DFT results

Compound	Symmetry	Case	Method	Remark	Result
Mg2Zn3S4Te	R3m	-1.5% (0001) biaxial strain	DFT-PBEsol	-	lowest optical phonon frequency at Γ (imaginary shown as negative) 21.00 1/cm
ScNbO4	Cmc21	-	DFT (r2SCAN)	-	lowest optical phonon frequency at Γ (imaginary shown as negative) 56.62 1/cm; direction-averaged optical dielectric constant 4.779; long-wavelength index of refraction (isotropic average) 2.186
Sr3GeO4	Amm2	-	N12-SX	-	calculated band gap 3.13 eV
1T-silicon ditelluride	P-3m1	keeping the AsTe2 lattice	HSEsol+SOC	doubtful	mean carrier speed at the Fermi energy 6.962 10⁵ m/s